First-principles data

compound & symmetry & case & functional & remark & result \\
\hline
InGaZnO4 (R3m) with Ta on 6.25% of the Ga sites (7.7×10²⁰ cm⁻³) & - & crystal with Ga and Zn in separate layers, periodic array of neutral dopants, at the undoped r2SCAN lattice, no spin-orbit coupling & r2SCAN & not checked against measurements & mean energy of the lowest Ta d level in the conduction band (above the valence band edge) 3.87 eV; bottom of the lowest Ta d level in the conduction band (above the valence band edge) 3.82 eV; top of the lowest Ta d level in the conduction band (above the valence band edge) 3.96 eV; filling of the lowest Ta d level in the conduction band 0.0 %; share on Ta of the lowest Ta d level in the conduction band 62 % \\
interstitial O$_2$ in amorphous InGaZnO_x (In:Ga:Zn = 1:3:6) & - & at a site beside a void where it rests at charge 0 as a triplet O2 molecule, with O bonded to no metal, and O bonded to no metal & DD-PBE0 & a learned potential made the glass; not checked against measurements, and a related check on crystals missed; one site in one model; includes a lasting rearrangement of the glass & transition level below conduction band (0/-2) 1.82 eV; transition level below conduction band (-1/-2) 2.08 eV \\
adsorbate-free amorphous Al$_2$O$_3$ & - & reaction MoOCl4 → MoOCl3* + Cl*, 1.11 nm² cell & rev-vdW-DF2//r2SCAN+rVV10 & r2SCAN+rVV10 missed its lab check on barriers; one patch of a glass that a learned potential made; the adsorbed molecule has a nearly broken bond & activation barrier (from the adsorbed state) 0.81 eV \\
ordered In$_{0.125}$Al$_{0.875}$N & Cm, monoclinic & boron dopant on an indium site, an ordered alloy & HSE06 & a charge may not be stable & highest stable charge 2 e; lowest stable charge 0.00 e \\
IGZO & P2/m, monoclinic & phosphorus dopant on an oxygen site, with its cations ordered, on the O site with 3 In + 1 Zn neighbours at a mean 2.12 Å, net spin 0 μB at charge +7 and 1 μB at charge +6, in a metastable form at charge +7 & DD-r2SCAN & it has rearranged away from the named sites; one charge is never the lowest (negative U); an unsure charge correction; from an extrapolated curve; such values missed their lab check & relaxation energy (charge +6, from the geometry of charge +7) 1.64 eV \\
a 6-atom Ru cluster on bare IrO2(110) & - & lowest form found, unreacted with the surface & PBEsol & the same calculation in r2SCAN+rVV10 missed its lab check; may include a change of the surface itself; the thin slab distorts & binding energy per atom against isolated adatoms (positive if bound) 1.58 eV; energy to detach one atom as an isolated adatom 2.18 eV \\
gas-phase reaction RuCp2 + SiH(NH2)3 → RuHCp + Si(NH2)3(cyclo[CHCHCHCHCH]) & - & second reactant: a molecular model of a hydride on nitride; surface modeled: silicon nitride & transition-state theory with Eckart tunneling on ωB97M-V//ωB97X-D3(BJ) & not checked against measurements; in ωB97M-V at 300 °C it's limited by the products' separation, so only an upper bound; another of the model's groups binds in the highest saddle, which may lie too low & log10 of the rate constant in cm³ molecule⁻¹ s⁻¹ (100 °C, high-pressure limit) -54.0; log10 of the rate constant in cm³ molecule⁻¹ s⁻¹ (200 °C, high-pressure limit) -44.0; log10 of the rate constant in cm³ molecule⁻¹ s⁻¹ (300 °C, high-pressure limit) -37.4; log10 of the rate constant in cm³ molecule⁻¹ s⁻¹ (400 °C, high-pressure limit) -32.9 \\
gas-phase dissociative electron attachment e⁻ + SiEt(NMe2)3 → SiEt(NMe2)2 + NMe2⁻ & - & - & r2SCAN-D4//ωB97X-D3(BJ) & not checked against measurements & thermochemical threshold energy at 0 K 3.36 eV \\
gaseous Ti(SH)4 & - & name: tetrakis(sulfanyl)titanium & binary-encounter-Bethe (BEB) theory on Hartree-Fock orbitals with an ωB97M-V threshold & not checked against measurements; Hartree-Fock's electronic state may differ from DFT's & electron-impact ionization rate coefficient (Maxwellian electrons, kT = 2 eV) 5.9e-16 m³/s; electron-impact ionization rate coefficient (Maxwellian electrons, kT = 3 eV) 4.8e-15 m³/s; electron-impact ionization rate coefficient (Maxwellian electrons, kT = 5 eV) 3e-14 m³/s; electron-impact ionization rate coefficient (Maxwellian electrons, kT = 10 eV) 1.5e-13 m³/s \\
the gas-phase dissociative ionization e⁻ + LaH → La + H⁺ + 2 e⁻ & - & - & PBE0-D3(BJ)//ωB97X-D3(BJ) & not checked against measurements; includes a large, rough spin-orbit shift; an atom's spin-orbit lowering may be too small & thermochemical threshold energy at 0 K 16.24 eV \\
reactant complex of the gas-phase oxidative addition Rh(C2H4)Cp + NH3 → RhH(C2H4)(NH2)Cp & - & singlet & r2SCAN-D4//ωB97X-D3(BJ) & not checked against measurements & enthalpy at 298 K relative to the separated reactants -109.6 kJ/mol \\
Si$_2$Cl$_6$ on the chlorinated monoclinic HfO$_2$($\bar{1}$11) slab, terminal Cl at 2.3 nm⁻² and bridging Cl at 6.9 nm⁻² & - & coverage 0.76 per nm², intact & rev-vdW-DF2//r2SCAN+rVV10 & not checked against measurements & adsorption energy (negative if bound) -0.40 eV \\
bare W(110) & - & Mo(CO)6 adsorbed on a full inhibitor layer of bis(dimethylamino)dimethylsilane (bound by SiMe2(NMe2)2 → SiC4H12N* + C2H6N*; 1.3 per nm²), 1.48 nm² cell & r2SCAN+rVV10 & not checked against measurements; it binds more strongly between the inhibitors & molecular adsorption energy (negative if bound) -0.46 eV \\
reaction Ir(C2H4)2Cp(g) + 9 (CH3)2NNH2(g) → Ir(s) + 9 CH3NCH2(g) + 9 HCN(g) + 31/2 H2(g) & - & - & RPBE//rev-vdW-DF2 & this method missed its lab check, putting depositions too far uphill & electronic reaction energy 11.78 eV; reaction free energy with each gas at 1 bar (200 °C) -8.85 eV; reaction free energy with each gas at 1 bar (300 °C) -12.23 eV; reaction free energy with each gas at 1 bar (400 °C) -15.66 eV \\
dissociative electron capture by gaseous SiHF$_2$Cl to give SiHF$_2$ + Cl⁻ & - & - & PBE0-D3(BJ)//ωB97X-D3(BJ) & not checked against measurements & thermochemical threshold energy at 0 K 1.37 eV \\
reaction Ti(CH3CH(CH3)O)4(g) + 3 AlH3(N(CH3)3)(g) → Al3Ti(s) + 3 N(CH3)3(g) + 4 CH3C(CH3)O(g) + 13/2 H2(g) & - & - & r2SCAN+rVV10//rev-vdW-DF2 & this method missed its lab check, putting depositions too far uphill & electronic reaction energy 6.18 eV; reaction free energy with each gas at 1 bar (200 °C) -0.91 eV; reaction free energy with each gas at 1 bar (300 °C) -2.20 eV; reaction free energy with each gas at 1 bar (400 °C) -3.50 eV \\